Q: What does DFT-HSE06 give for AsPSe3 (P2_1/c)?
A: The theoretical band-gap energy is 2.31 eV.

Task: estimate the DFT-HSE06 result for CsCdScTe3 (Cmcm).
Answer: theoretical band-gap energy 1.79 eV